Computed values

Within r²SCAN, Ru on a lattice site in diamond (C) (charge +1, 1 unpaired electron) (remark: rough, as its electronic state depends on the k-points; sensitive to a small gap between the defect's levels) is found to have a Ru–C bond-stretching force constant (4 nearest C neighbours) of 30.1 eV/Å².